wurtzite gallium nitride, complex formed by substitutional aluminum on the gallium site and substitutional zinc on the gallium site (AlGa–ZnGa), charge 0, spin 1/2, about C1 symmetry, nucleus: N with 3 Ga at 1.95 Å and 1 Zn at 2.24 Å, with the most spin | r2SCAN on HSE06 geometries (remark: in a test radical the isotropic part was over 25% off the all-electron value) | isotropic hyperfine parameter A_iso of ¹⁴N 27.1 MHz | ¹⁴N dipolar HFCC A_dip (A∥ = A_iso + 2A_dip) 18.9 MHz
wurtzite aluminum nitride (P6_3mc), substitutional palladium on the aluminum site (PdAl), charge 0, spin 3/2, about C3v symmetry, nucleus: N with 4 Al at 1.88 to 1.90 Å, 4.8 Å from the atom with the most spin, mean of 6 alike | r2SCAN on HSE06 geometries (remark: in a test radical the isotropic part was over 25% off the all-electron value) | isotropic hyperfine parameter A_iso of ¹⁴N 0.92 MHz | ¹⁴N dipolar HFCC A_dip (A∥ = A_iso + 2A_dip) 0.35 MHz
h-BN (P63/mmc), B on N's site next to a vacancy of N, at the measured lattice, charge 0, spin 1/2, about Cs symmetry, nucleus: N with 3 B at 1.44 to 1.45 Å, 3.59 Å from the atom with the most spin, mean of 2 alike | PBEsol on HSE06 geometries | isotropic hyperfine parameter A_iso of ¹⁴N 2.21 MHz | ¹⁴N dipolar HFCC A_dip (A∥ = A_iso + 2A_dip) 0.78 MHz | quadrupolar coupling constant C_Q for nitrogen-14 0.15 MHz | ∫(ρ↑ − ρ↓) dV over the atom's Voronoi cell 0.017 electrons